formula & system & method & remark & result \\
\hline
the reaction Al(CH3)2(Cp)* → Al(CH3)2* + (Cp)* on Al/Ru-terminated RuAl(110) & - & harmonic transition-state theory on rev-vdW-DF2 & this method missed its lab check on barriers; further bonds break past the saddle & log10 of the reverse reaction rate per site in s⁻¹ at unit coverages and 300 °C 6.9; log10 γ at 300 °C, γ = reaction probability per gas-surface collision 0.0 \\
bond-breaking step SiH$_{4}$* → SiH$_{3}$* + H* on fluorine-precovered ruthenium (0001), 11.8 F nm⁻² & 1.02 nm² surface supercell & harmonic transition-state theory on optB88-vdW//rev-vdW-DF2 & the same calculation in rev-vdW-DF2 missed its lab check on clean surfaces' barriers; an adsorbed state may be short-lived; the barrier may be too high, as the path starts above the reactants' lowest state; the layer rearranges into a higher form than its reference, and a lower one may exist; a lower path, on which other bonds change too, may exist; the barrier may be too low, as DFT didn't follow the whole path & log10 of the reverse reaction rate per site in s⁻¹ at unit coverages and 300 °C 6.0 \\
SiH$_{4}$* → SiH$_{3}$* + H* elementary reaction on Si-terminated IrSi ((011) facet, axes b < a < c) with an F precoverage of 5.7 per nm² & 1.57 nm² surface supercell & harmonic transition-state theory on optB88-vdW//rev-vdW-DF2 & the same calculation in rev-vdW-DF2 missed its lab check on clean surfaces' barriers; the surface itself rearranges; an adsorbed state may be short-lived; the layer rearranges into a lower form than its reference; the layer has a lower arrangement that the search missed; the saddle has no imaginary mode on a rigid slab; may be too fast, as any rise to the separated fragments isn't counted & log10 of the reverse reaction rate per site in s⁻¹ at unit coverages and 300 °C 4.4 \\
the reaction CHCCCHCHO* + O* → CHCCCHCO* + OH* on Ir(100) & - & harmonic transition-state theory on RPBE//rev-vdW-DF2 & a lower minimum than the products' lies just after the saddle & log10 of the reverse reaction rate per site in s⁻¹ at unit coverages and 300 °C -1.7 \\
SiH$_{2}$I$_{2}$* → SiH$_{2}$I* + I* on Si-terminated C54-TiSi$_{2}$(111) with preadsorbed N(CH$_{3}$)$_{2}$ at 3.7 nm⁻² & 1.36 nm² surface supercell & harmonic transition-state theory on rev-vdW-DF2 & this method missed its lab check on clean surfaces' barriers; the layer rearranges into a higher form than its reference, and a lower one may exist & log10 of the reverse reaction rate per site in s⁻¹ at unit coverages and 300 °C 2.9 \\
Si$_{2}$H$_{6}$(ads) → 2 SiH$_{3}$(ads) on Mo(321) with 7.2 preadsorbed Cl atoms per nm² & 1.11 nm² surface supercell & harmonic transition-state theory on rev-vdW-DF2 & this method missed its lab check on clean surfaces' barriers; the layer rearranges into a higher form than its reference, and a lower one may exist; only an estimate, as no saddle converged & log10 of the reverse reaction rate per site in s⁻¹ at unit coverages and 300 °C -13.5; log₁₀ of the reaction probability per gas-surface collision at 300 °C, without blocking by the layer 0.0 \\
acac(ads) + H$_{2}$O$_{2}$(ads) → Hacac(ads) + OOH(ads) on Cu(111) & Hacac: acetylacetone (enol), acac: acetylacetonate & harmonic transition-state theory on r²SCAN+rVV10//rev-vdW-DF2 & the same calculation in rev-vdW-DF2 missed its lab check on barriers & log10 of the reverse reaction rate per site in s⁻¹ at unit coverages and 300 °C 11.9 \\
reaction HfCp2Cl2* + H* → HfCpCl2* + CpH* on Hf/N-terminated HfN(100) & - & harmonic transition-state theory on RPBE//rev-vdW-DF2 & only an estimate, as no saddle converged & log10 of the reverse reaction rate per site in s⁻¹ at unit coverages and 300 °C -2.2 \\
the reaction SiH2I2* → SiH2I* + I* on Si-terminated tetragonal MoSi2(112) precovered with 2.4 (CH3)3CN per nm² & 1.65 nm² cell & harmonic transition-state theory on RPBE//rev-vdW-DF2 & - & log10 of the reverse reaction rate per site in s⁻¹ at unit coverages and 300 °C 1.7 \\
C$_{2}$H$_{6}$* → C$_{2}$H$_{5}$* + H* step on the (101) face of Al/Cu-terminated θ-CuAl$_{2}$ & - & harmonic transition-state theory on RPBE//rev-vdW-DF2 & - & log10 of the reverse reaction rate per site in s⁻¹ at unit coverages and 300 °C 0.8; log10 γ at 300 °C, γ = reaction probability per gas-surface collision -18.1 \\
reaction WF$_{6}$* + Al* → WF$_{5}$* + AlF* on the W(110) surface & - & harmonic transition-state theory on r²SCAN+rVV10//rev-vdW-DF2 & the same calculation in rev-vdW-DF2 missed its lab check on barriers; the saddle is only one stage's, and another may be higher; DFT didn't follow the whole path & log10 of the reverse reaction rate per site in s⁻¹ at unit coverages and 300 °C -15.8 \\
reaction AlH(CH3)2* → AlH(CH3)* + CH3* on Al/Sc-terminated Al3Sc(111) precovered with 2.5 (MeCp) per nm² & 2.03 nm² surface supercell & harmonic transition-state theory on r²SCAN+rVV10//rev-vdW-DF2 & the same calculation in rev-vdW-DF2 missed its lab check on clean surfaces' barriers; the surface itself rearranges; may include a further rebuilding of the surface & log10 of the reverse reaction rate per site in s⁻¹ at unit coverages and 300 °C 6.8; log₁₀ of the reaction probability per gas-surface collision at 300 °C, without blocking by the layer -0.1 \\
reaction Al(CH3)2(Cp)* → Al(CH3)2* + (Cp)* on Al-terminated NiAl(100) & - & harmonic transition-state theory on r²SCAN+rVV10//rev-vdW-DF2 & the same calculation in rev-vdW-DF2 missed its lab check on barriers; no saddle was found on the path & log10 of the reverse reaction rate per site in s⁻¹ at unit coverages and 300 °C 5.8; log10 γ at 300 °C, γ = reaction probability per gas-surface collision 0.0 \\
elementary step SiH$_{2}$Cl$_{2}$* → SiHCl$_{2}$* + H* on NiSi(111) (Ni/Si termination, Cl precoverage 6.9 nm⁻²) & 1.16 nm² surface supercell & harmonic transition-state theory on optB88-vdW//rev-vdW-DF2 & the same calculation in rev-vdW-DF2 missed its lab check on clean surfaces' barriers; the layer rearranges into a higher form than its reference, and a lower one may exist & log10 of the reverse reaction rate per site in s⁻¹ at unit coverages and 300 °C 9.0 \\
conversion of surface-bound Al(CH$_{3}$)$_{2}$ and NiCl$_{2}$ into surface-bound Al(CH$_{3}$)$_{2}$Cl and NiCl on Ni(111) & - & harmonic transition-state theory on RPBE//rev-vdW-DF2 & a bond is so stretched that an adsorbate may be little more than its pieces; a pose with a barely broken bond is lower; only an estimate, as no saddle converged & log10 of the reverse reaction rate per site in s⁻¹ at unit coverages and 300 °C 10.8 \\
dissociation of adsorbed Si$_{3}$H$_{8}$ into adsorbed SiH$_{3}$SiHSiH$_{3}$ and H on CH$_{2}$CHCH$_{2}$-precovered Co/Si-terminated CoSi(100) (3.4 CH$_{2}$CHCH$_{2}$/nm²) & 1.17 nm² surface supercell & harmonic transition-state theory on r²SCAN+rVV10//rev-vdW-DF2 & the same calculation in rev-vdW-DF2 missed its lab check on clean surfaces' barriers; the layer rearranges into a higher form than its reference, and a lower one may exist; the slab's lower magnetic state isn't used & log10 of the reverse reaction rate per site in s⁻¹ at unit coverages and 300 °C 10.6; log₁₀ of the reaction probability per gas-surface collision at 300 °C, without blocking by the layer 0.0 \\